DFT results

## Ru$_5$ZrSc$_4$ in P4/mmm, (110) surface plane, 9.0 Å thin film
HISS results
electronic DOS in a window of about ±0.2 eV centered on the Fermi energy: 0.539 states/eV per atom

## Pd$_2$Si (palladium silicide) in Fm$\bar{3}$m, (110) surface plane, 12.0 Å thin film
LDA results
electronic DOS in a window of about ±0.2 eV centered on the Fermi energy: 0.347 states/eV per atom

## Zn$_2$Ag$_2$Au$_3$ in C2/m, (001) surface plane, 12.6 Å thin film
optB88-vdW results
remark: doubtful
electronic DOS in a window of about ±0.2 eV centered on the Fermi energy: 0.292 states/eV per atom

## Co$_2$Fe$_3$Mn in Cmmm, (100) surface plane, 7.9 Å thin film
HSEsol results
electronic DOS in a window of about ±0.2 eV centered on the Fermi energy: 0.217 states/eV per atom
spin polarization near the Fermi level: 27.52 %
maximum atom-resolved spin moment: 4.150 Bohr magnetons

## Mg3Ir2Cu in Cmmm, (100) surface, 6.4 Å film
PBEsol results
electronic DOS in a window of about ±0.2 eV centered on the Fermi energy: 0.553 states/eV per atom

## Zr$_3$HfSb$_2$P$_2$ in P3m1, (11$\bar{2}$0) surface plane, 7.6 Å thin film
AM05 results
electronic DOS in a window of about ±0.2 eV centered on the Fermi energy: 0.549 states/eV per atom

## Ti$_3$Se$_4$ in C2/m, (110) surface plane, 6.7 Å thin film
PBEsol results
electronic DOS in a window of about ±0.2 eV centered on the Fermi energy: 0.876 states/eV per atom

## Hf2Zn2Ga in P4/mbm, (100) surface, 12.8 Å film
PBEsol results
electronic DOS in a window of about ±0.2 eV centered on the Fermi energy: 0.648 states/eV per atom

## VNiGe in Pnma, (010) surface, 7.2 Å film
r2SCAN results
remark: doubtful
electronic DOS in a window of about ±0.2 eV centered on the Fermi energy: 0.610 states/eV per atom
spin polarization near the Fermi level: 23.19 %
maximum atom-resolved spin moment: 2.347 Bohr magnetons

## IrB (iridium monoboride), slab model of the (11$\bar{2}$0) surface, ~14 Å thick, outermost Ir replaced by Ni
HISS results
electronic DOS in a window of about ±0.2 eV centered on the Fermi energy: 0.185 states/eV per atom

## IrZr$_2$P in P2$_1$/m, (001) surface plane, 14.1 Å thin film
r²SCAN+SOC results
electronic DOS in a window of about ±0.2 eV centered on the Fermi energy: 0.588 states/eV per atom

## RhCa$_2$ in I4/mcm
r2SCAN results
electronic DOS in a window of about ±0.2 eV centered on the Fermi energy: 0.551 states/eV per atom

## In$_2$Ni$_2$Ca in C2/m, (110) surface plane, 11.1 Å thin film
r2SCAN results
electronic DOS in a window of about ±0.2 eV centered on the Fermi energy: 0.647 states/eV per atom

## InNi$_3$ in I4/mmm, (100) surface plane, 3.8 Å thin film
vdW-DF-C09 results
electronic DOS in a window of about ±0.2 eV centered on the Fermi energy: 1.470 states/eV per atom
spin polarization near the Fermi level: -42.06 %
maximum atom-resolved spin moment: 0.474 Bohr magnetons

## Au$_4$ScCa in P4/mmm
WC results
electronic DOS in a window of about ±0.2 eV centered on the Fermi energy: 0.466 states/eV per atom

## Rh$_3$MnTi$_4$ in P4/mmm, (110) surface plane, 4.2 Å thin film
PBEsol results
electronic DOS in a window of about ±0.2 eV centered on the Fermi energy: 0.907 states/eV per atom

## Ta2Mo3 in P4/mmm, (101) surface, 12.5 Å film
HSE06 results
electronic DOS in a window of about ±0.2 eV centered on the Fermi energy: 0.587 states/eV per atom

## Sm-type lithium, (0001) surface plane, 14.9 Å thin film
r2SCAN results
electronic DOS in a window of about ±0.2 eV centered on the Fermi energy: 0.492 states/eV per atom

## Fe8Al2Si in C2/m, (100) surface, 15.0 Å film
N12 results
electronic DOS in a window of about ±0.2 eV centered on the Fermi energy: 1.118 states/eV per atom
spin polarization near the Fermi level: -5.13 %
maximum atom-resolved spin moment: 2.405 Bohr magnetons

## LiO$_2$ (lithium superoxide) in Pa$\bar{3}$, (001) surface plane, 7.2 Å thin film
r²SCAN-L results
electronic DOS in a window of about ±0.2 eV centered on the Fermi energy: 0.987 states/eV per atom

## IrRu$_2$Si$_3$ in P4/mmm, (110) surface plane, 10.4 Å thin film
LDA results
electronic DOS in a window of about ±0.2 eV centered on the Fermi energy: 0.296 states/eV per atom

## Al$_2$InZr in I$\bar{4}$m2, (100) surface plane, 8.0 Å thin film
HSE06 results
remark: doubtful
electronic DOS in a window of about ±0.2 eV centered on the Fermi energy: 0.377 states/eV per atom

## SnGaMn in I4/mmm, (001) surface plane, 18.3 Å thin film
PBEsol+SOC results
electronic DOS in a window of about ±0.2 eV centered on the Fermi energy: 0.664 states/eV per atom
maximum atom-resolved spin moment: 2.413 Bohr magnetons
maximum absolute local orbital moment: 0.029 Bohr magnetons

## AlZn$_2$PdPt$_2$Ti$_3$ in Amm2, (010) surface plane, 19.3 Å thin film
LDA results
electronic DOS in a window of about ±0.2 eV centered on the Fermi energy: 0.804 states/eV per atom

## TbAg2Si2 in I4/mmm, (100) surface, 4.1 Å film
HSE06 results
electronic DOS in a window of about ±0.2 eV centered on the Fermi energy: 0.208 states/eV per atom
spin polarization near the Fermi level: -0.99 %
maximum atom-resolved spin moment: 6.061 Bohr magnetons

## Co$_5$Te$_6$, slab model of the (10$\bar{1}$1) surface, ~11 Å thick, outermost Te replaced by Se
N12 results
electronic DOS in a window of about ±0.2 eV centered on the Fermi energy: 0.846 states/eV per atom

## Zn$_3$Cu$_2$Sc$_2$ in C2/m
r2SCAN results
electronic DOS in a window of about ±0.2 eV centered on the Fermi energy: 0.539 states/eV per atom

## Pd3In in Pm-3m
HISS results
electronic DOS in a window of about ±0.2 eV centered on the Fermi energy: 0.363 states/eV per atom
Fermi velocity averaged over the Fermi surface: 6.652 10⁵ m/s

## AlCo$_2$Mo in Fm$\bar{3}$m, (110) surface plane, 10.3 Å thin film
HSE06 results
electronic DOS in a window of about ±0.2 eV centered on the Fermi energy: 0.389 states/eV per atom
spin polarization near the Fermi level: 27.20 %
maximum atom-resolved spin moment: 1.693 Bohr magnetons

## Cu2HfP2 in P-3m1, (10-11) surface, 8.6 Å film
vdW-DF2 results
electronic DOS in a window of about ±0.2 eV centered on the Fermi energy: 0.433 states/eV per atom

## Ni$_3$PtCo$_2$ in Amm2, (010) surface plane, 7.7 Å thin film
optPBE-vdW results
electronic DOS in a window of about ±0.2 eV centered on the Fermi energy: 1.342 states/eV per atom
spin polarization near the Fermi level: -80.69 %
maximum atom-resolved spin moment: 1.951 Bohr magnetons

## NiPt$_4$Fe$_4$ in I4/mmm
HSE06 results
electronic DOS in a window of about ±0.2 eV centered on the Fermi energy: 0.409 states/eV per atom
spin polarization near the Fermi level: -45.48 %
maximum atom-resolved spin moment: 3.432 Bohr magnetons